Task: estimate the r2SCAN meta-GGA result for the (10-10) surface of Au2Ag7 (P-62m) (13.7 Å film).
Answer: work function 4.48 eV